Calculated properties

Within r²SCAN with a full core hole, an O atom (neighbours Ga at 1.84 Å (which has 4 O), Ga at 1.88 Å (5 O), Ga at 1.93 Å (5 O)) in a-InGaZnO (In:Ga:Zn = 1:4:1) (quenched, defect-free, sample ID 8, 1 eV broadening applied, energy calibrant: measured ZnO peak) (remark: such values missed their lab check; a learned potential made the glass) is found to have an O K-edge absorption threshold (taken at a cross-section of 0.25 Mb) of 533.11 eV, a center of mass of the O K-edge XAS spectrum between 528 and 548 eV of 539.09 eV, a X-ray absorption peak energy E_p (O K edge, 1st of 2 peaks) of 535.4 eV and a position of the 2nd of 2 oxygen K-edge absorption peaks of 539.0 eV.
Within r²SCAN ΔSCF on r²SCAN+rVV10 geometries, a C atom (bonded to O and Co; one of 6 alike) of intact adsorbed dicobalt hexacarbonyl tert-butylacetylene on HfO2(-111) (monoclinic, hydroxylated, 2.3 terminal OH nm⁻² + 2.3 bridging OH nm⁻²) (surface concentration Γ = 0.76 nm⁻²) (remark: not checked against measurements; less sure, as electrons probably drifted into a level that the hole pulls down) is found to have a core-level C 1s binding-energy shift (relative to C bonded to O and Co in gaseous CCTBA, a mean over 6 such atoms) of -0.04 eV and a final-state (screening) part of the C 1s shift (relative to C bonded to O and Co in gaseous CCTBA, a mean over 6 such atoms) of -0.86 eV.
gaseous Cu(OiPr) (name: isopropoxocopper) was studied in binary-encounter-Bethe (BEB) theory on G0W0 levels//ωB97X-D3(BJ) (remark: not checked against measurements), where its total ionization cross section at an incident electron energy of 10 eV equals 0.241 Å², its total ionization cross section at an incident electron energy of 12 eV equals 0.779 Å², its total ionization cross section at an incident electron energy of 15 eV equals 2.21 Å², its total ionization cross section at an incident electron energy of 20 eV equals 5.16 Å², its total ionization cross section at an incident electron energy of 30 eV equals 9.47 Å² and its total ionization cross section at an incident electron energy of 50 eV equals 13.4 Å².
Within r²SCAN+rVV10, polar orthorhombic (Pca21) Hf0.5Zr0.5O2 with Ga on 6.25% of the cation sites and P on 6.25% of the cation sites (stress-free, one quasi-random Hf14Zr14Ga2P2O64 cell, uniform polarization reversal through the tetragonal structure) (remark: not checked against measurements; the tetragonal structure is distorted; the reversed state isn't stable) is found to have a barrier to reach the tetragonal phase of 38.5 meV per formula unit.
Within DFT (r2SCAN), an unsupported Ø 0.82 nm nanowire with [100] axial orientation, made of orthorhombic HfSi2 (No. 63) (12-atom Hf4Si8 repeat unit, axial transport at 300 K, atomic-sphere projection) (remark: partly reconstructed from the ideal cut) is found to have a proportion of the total ballistic conductance G_bal on atoms with reduced coordination of 96.0 %.
a 2-atom Zn cluster on TiN(111) capped by 1 ML O occupying the N sites of the following layer (no reaction with the surface) was studied in DFT-PBEsol (remark: the same calculation in r2SCAN+rVV10 missed its lab check; an idealized termination), where its energy difference between heaped or upright and flat-lying structures (former minus latter) equals 0.23 eV.
The etch reaction MgO(s) + 2 HCl(g) + 2 THF(g) → MgCl2(THF)2(g) + H2O(g) of bulk solid phase of MgO (Fm-3m) was studied in r²SCAN+rVV10, where its ΔE_overall per atom removed equals -0.99 eV.
Within DD-r²SCAN, P on O's site in beta-Ga2O3 (C2/m) (on the O site with 3 Ga neighbours at a mean 1.91 Å, net spin 1 μB at charge +2 and 0 μB at charge +1, in a metastable form at charge +1) (remark: one charge is never the lowest (negative U); the host also self-traps holes; such barriers missed their lab check, and real ones can be far lower) is found to have a classical hole trapping barrier from configuration-coordinate potential energy curves, defect charge +1 before capture of 0.70 eV and an activation barrier for capture of a hole at charge +1, Marcus model of 0.52 eV.